Nb3Ge2 in P4/mbm by r2SCAN -> optical reflectivity R at 450 nm 47 %, optical reflectivity R at 550 nm 50 %, optical reflectivity R at 633 nm 56 %, optical reflectivity R at 650 nm 56 %
Ti4AuIn in Cmmm by r2SCAN -> density of states at the Fermi energy including spin-orbit interaction 0.62 per eV per atom
C7H7Cl2CuN7 in P-1 by r2SCAN+rVV10 -> energy above the convex hull 389 meV/atom, crystal binding energy relative to isolated atoms 4.55 eV atom⁻¹, mass per unit volume 1.91 g cm⁻³
Mg2NiSn in No. 194 by r2SCAN -> mean imaginary part of the interband dielectric function from 800 to 2500 nm 16
Ba2CdS2F2 in No. 115 by r2SCAN+SOC -> hole-band spin splitting 0.00 meV, k-linear spin-splitting coefficient of the valence band 0.05 eV Å, spin splitting Δ_CB 0.00 meV
Sb2OSeS in No. 12 by r2SCAN+rVV10 -> dE_g/dP -114 meV/GPa, calculated volume deformation potential of the band gap a_V 3.05 eV, calculated derivative of the smallest direct gap with respect to ln V 2.55 eV, bulk modulus of elasticity 26.7 GPa
NbNiSe5 in No. 63 by HSE06 -> calculated bandgap 0.0 eV
Y3ScSi2C in Immm by r2SCAN -> lightness (L*) 74, CIELAB red-green coordinate a* 1, colour coordinate b* 6, chroma in the CIE L*a*b* colour space 6
K(H2SeO3)(HSeO3) in No. 14 by r2SCAN+rVV10 -> stiffness coefficient c11 37.2 GPa, stiffness coefficient c12 18.5 GPa, stiffness coefficient c13 15.8 GPa, stiffness coefficient c22 52.8 GPa, stiffness coefficient c23 8.6 GPa, stiffness coefficient c33 32.9 GPa
CaScIn in P63/mmc by r2SCAN -> Sc NQCC (absolute value) 6.80 MHz, highest zero-field quadrupole resonance frequency of the Sc nuclei 1.46 MHz, V_zz(In) 7.75 ×10²¹ V/m², indium electric field gradient (EFG) asymmetry parameter 0.00, In NQCC (absolute value) 145 MHz, highest zero-field quadrupole resonance frequency of the In nuclei 24.1 MHz
rocksalt praseodymium nitride by r2SCAN -> shear modulus of elasticity 97.5 GPa, Young modulus 238 GPa, Poisson's ratio σ 0.22, mass per unit volume 7.25 g cm⁻³, bulk modulus of elasticity 142 GPa, A_U 0.02; vs experiment: density = 7.46 g/cm³ (cubic, 298 K)
SrCuScTe3 in No. 11 by HSE06 -> calculated bandgap 0.8 eV